compound & system & functional & remark & result \\
\hline
HNMe2 adsorbed on bare In0.5Ga0.5As(110) & coverage 0.69 per nm², intact & r2SCAN+rVV10 & the alloy is an ordered stand-in & shortest N-Ga bond length between adsorbate and surface 2.14 angstrom; largest Δr(C–N) upon adsorption 0.023 angstrom; largest Δr(N–H) upon adsorption 0.012 angstrom; largest Δr(C–H) upon adsorption -0.010 angstrom \\
NH$_{3}$ adsorbed on GaAs(110) with one OH on each top Ga and one H on each top As & adsorbed without dissociation, 0.74/nm² & r2SCAN+rVV10 & the surface is metastable, as it has a lower form; at best metastable, as a reacted form is lower in r2SCAN+rVV10; a bond of the surface opens & shortest N-Ga bond length between adsorbate and surface 2.06 angstrom; minimum H-bond length, adsorbate N-H···O (H···acceptor distance) 1.76 angstrom; largest Δr(N–H) upon adsorption 0.031 angstrom \\
pyridine adsorbed on bare GaN(10-10) & adsorbed without dissociation, 1.01/nm² & r2SCAN+rVV10 & - & shortest N-Ga bond length between adsorbate and surface 2.07 angstrom; largest Δr(C–N) upon adsorption 0.010 angstrom \\
N atom adsorbed on the amorphous InGaZnO$_{4}$ surface at 6.9 OH/nm² & surface concentration 0.86E14 cm-2 & r2SCAN+rVV10 & one small patch, and a learned potential made the glass; the surface is metastable, as it has a lower form; a bond of the surface opens & shortest N-Ga bond length between adsorbate and surface 1.98 angstrom; shortest N-Zn bond length between adsorbate and surface 1.91 angstrom; shortest N-O bond length between adsorbate and surface 1.36 angstrom \\
NO on clean β-Ga$_{2}$O$_{3}$(010) & adsorbed without dissociation, 0.73/nm² & r2SCAN+rVV10 & the surface is metastable, as it has a lower form; a bond of the surface opens & shortest N-Ga bond length between adsorbate and surface 2.18 angstrom; shortest O-Ga bond length between adsorbate and surface 2.00 angstrom; shortest N-O bond length between adsorbate and surface 1.31 angstrom; largest Δr(N–O) upon adsorption 0.274 angstrom \\